[r2SCAN+rVV10, against HSE06's band edges] HgCd2S3 [Cc, #9], silver replacing cadmium (AgCd): defect's acceptor level, above the valence-band top = 0.60 eV, defect's deepest level, from the nearer band edge = 0.60 eV
[r²SCAN] β-gadolinium molybdate [P-421m, #113], silicon in an interstitial position (Si_i): change of the cell's net moment with one Si atom added = 2 μB
[r²SCAN] defect chalcopyrite cadmium indium telluride, (100) surface plane: surface energy = 0.37 J/m2
[r2SCAN+rVV10] Lu3Co2Ga3 [Cmcm, #63]: density = 9.78 g/cm³, energy above competing phases = 25 meV/atom, cohesive energy = 4.62 eV/atom, states at Fermi level = 0.58 per eV per atom
[r²SCAN] AgMgGaSe3 [P21, #4], (101) surface plane: surface energy = 0.32 J/m2
[r²SCAN] Hf6C [P-31m, #162], dilute Nb impurity: heat of solution of Nb = 0.36 eV, heat of solution of Nb at saturation = 0.36 eV, change of volume by one atom of Nb = -4.0 Å³
[HSE06] rhombohedral lanthanum ferrite [R-3c, #167]: magnetic moment = 0.00 μB/atom [measured: LaFeO3 (orthorhombic perovskite, Pnma): saturation moment per atom 0.0088 μB (single crystal, in a saturating field, weak ferromagnetic moment of canted antiferromagnet)]
[r²SCAN] Sc2MgN [P63/mmc, #194]: bulk modulus = 79 GPa
[r²SCAN] Ta2Nb3Mo2 [R-3m, #166]: bulk modulus = 207 GPa
[r²SCAN] Ti2Te [Pnma, #62], without spin polarization: density = 6.47 g/cm³, cohesive energy = 4.41 eV/atom, states at Fermi level = 0.603 per eV per atom
[the study of adsorption in BEEF-vdW (on RPBE's structures)] delta-Pd2Al3, (01-11) surface plane, slab: large: spread of the adsorption energy of H over BEEF-vdW's ensemble = 0.09 eV, spread of the adsorption energy of CO over BEEF-vdW's ensemble = 0.11 eV, spread of the adsorption energy of H less that of CO over BEEF-vdW's ensemble = 0.06 eV
[rev-vdW-DF2] Nb3Te [P4/nmm]: formation energy = -0.20 eV/atom
[r²SCAN] Dy2Rh6B [Fm-3m, #225], (331) surface plane: work function = 3.98 eV
[r²SCAN] Hf5Al3C [P63/mcm, #193]: bulk modulus = 124 GPa
[optB86b-vdW] ordered Bi2Te1.5S1.5 [Cm, #8]: formation energy = -0.32 eV/atom
[HSE06] BaGaAlTe4 [P4/nbm, #125]: theoretical band gap = 1.58 eV
[HSE06+D3] LiCuGa2Te4 [I-4]: theoretical least direct gap = 2.06 eV, theoretical band gap with spin-orbit coupling = 1.69 eV, density = 5.55 g/cm³, energy above competing phases = 6 meV/atom
[band alignment in G0W0 (on r2SCAN's bands)] ordered In1.5Al0.5O3 [R-3, #148], (21-34) surface plane: ionisation energy by G0W0 = 7.65 eV, electron affinity by G0W0 = 3.78 eV, margin for making hydrogen at pH 7 by G0W0 = 0.25 eV, margin for making oxygen at pH 7 by G0W0 = 2.40 eV, limiting margin for splitting neutral water by G0W0 at the most stable face = 0.25 eV
[r2SCAN+rVV10] Sc3Sb2Se [P-3m1, #164]: bulk modulus = 76 GPa
[r²SCAN] Ta4Ru [I4/m, #87]: density = 16.10 g/cm³, energy above competing phases = 8 meV/atom, cohesive energy = 7.88 eV/atom, states at Fermi level = 0.57 per eV per atom
[r²SCAN] Zr5Al3N [P63/mcm, #193], (21-32) surface plane: work function = 3.50 eV
[r2SCAN+rVV10] TlCa2Cl5 [Cmcm, #63]: shear modulus = 11 GPa, Young's modulus = 28 GPa
[r2SCANh] YGa15As12P4 [R3m, #160]: theoretical band gap = 1.74 eV
[r2SCAN+rVV10] Sr8YMn15Sb16 [Cm] (remark: the magnetic order is undecided): magnetic moment = 0.11 μB/atom
[r²SCAN] Cu8HfSn3S12 [P1, #1], (001) surface plane (remark: may be polar): surface energy = 0.32 J/m2
[r²SCAN] Zn15PtO16 [Cm, #8]: volume = 12.1 Å³/atom
[r²SCAN] magnesium niobate [P21/c, #14], (101) surface plane: ionization potential = 8.38 eV
[r²SCAN] Y3GaO6 [P-1, #2], without spin polarization: density = 5.47 g/cm³, cohesive energy = 6.56 eV/atom
[r2SCAN+rVV10] GeICl3 [P21/m, #11]: bulk modulus = 7 GPa
[r²SCAN] Er2GaS [Cmcm, #63]: shear modulus = 58 GPa, Young's modulus = 142 GPa
[a search for hops corrected in HSE06 (with a learned potential, which alone relaxed some or all structures)] ZrVO4 [P2/c], ion: Cu, by: interstitial, directions: 1: migration barrier for interstitial Cu along the easiest path, by HSE06 = 0.599 eV
[r²SCAN] AgZn2InS4 [I-4, #82]: shear modulus = 24 GPa, Young's modulus = 65 GPa